Computed values

## BaSrSn2Se4 (P2/m)
rev-vdW-DF2 results
theoretical smallest direct gap: 1.001 eV

## BeIn2SnAs2P2 (C2)
r²SCAN results
theoretical smallest direct gap: 0.913 eV